Simulation summary

ωB97M-V/SMD//B3LYP-D4 gives the first transition state in the aqueous oxidation of the Si-Sb bond of SiH2(OH)-SbH2 (a cluster model of antimony-doped silicon) by H2O2 with NH3 (3 further explicit waters, etchant at 1 mol/L, its parts already together, multistep oxidation; at this point: Si-O forms) a WBI(Si–Sb_leaving) of 0.92, an IAO partial charge of the central Si of 0.88 e, a leaving-antimony IAO charge of 0.12 e and a Wiberg bond index of the forming Si–O bond of 0.20.